{"formula": "rhombohedral MgHgZn2S4", "sg": "R3m, No. 160", "case": "I_S (next to 1 Hg and 3 Mg), 1 in 16", "xc": "DFT (LDA)", "remark": "doubtful", "total spin magnetic moment of the cell [μB]": 0.002, "maximum atom-resolved spin moment [μB]": 0.000}
{"formula": "rhombohedral SnSb2Te4", "sg": "R-3m, No. 166", "case": "Ta_Sn, 1 in 4", "xc": "hybrid DFT (HSE06)", "calculated energy gap between occupied and unoccupied states [eV]": 0.141, "total spin magnetic moment of the cell [μB]": 3, "maximum atom-resolved spin moment [μB]": 1.796}
{"formula": "orthorhombic Ti2CoNiSi2", "sg": "Pmc21, No. 26", "xc": "DFT (r2SCAN)", "V/N [A^3/atom]": 12.9}
{"formula": "triclinic HfZr5RuS", "sg": "P1, No. 1", "xc": "DFT-PBEsol", "V/N [A^3/atom]": 20.2}
{"formula": "triclinic Cd2Hg4Se3S3", "sg": "P1, No. 1", "xc": "hybrid DFT (HSE06)", "calculated bandgap [eV]": 0.65}
{"formula": "hexagonal BaSr", "sg": "P63/mmc, No. 194", "xc": "DFT (r2SCAN)", "a-axis lattice constant [Å]": 4.395, "unit-cell parameter c [Å]": 14.55}
{"formula": "monoclinic HfTiS2Se2", "sg": "C2/m, No. 12", "case": "2D form, 1 layer", "xc": "HSE06+D3", "ionization potential (IP) [eV]": 6.04}
{"formula": "tetragonal La5CSe4", "sg": "I4, No. 79", "case": "S_Se, 1 in 12", "xc": "DFT-PBEsol", "DOS near EF (about ±0.4 eV) [states/eV per atom]": 0.459}
{"formula": "NbAuAl", "sg": "P-6m2", "case": "neutral Nb vacancy, 36-atom cell, from the pure elements", "xc": "MACE-MPA-0 (machine-learned potential)", "ΔEf [eV]": 1.06}
{"formula": "trigonal AuAg3In2", "sg": "P3m1, No. 156", "case": "Hg_Ag (site 4 of 6), 1 in 24", "xc": "DFT (LDA)", "DOS near EF (about ±0.4 eV) [states/eV per atom]": 0.327}
{"formula": "monoclinic Ba4Sn3TeS12", "sg": "Pm, No. 6", "xc": "hybrid DFT (HSE06)", "remark": "doubtful: it includes the strain energy of another functional's geometry", "alloy formation enthalpy from the Pnma parent compounds BaTeS3 and BaSnS3 [meV/atom]": 26.98}
{"formula": "D022 HfGa3", "sg": "I4/mmm", "case": "Sn substituting for Ga (site 2 of 2), 1 in 27", "xc": "PET-OMat-S (machine-learned potential)", "substitutional energy [eV]": 0.32}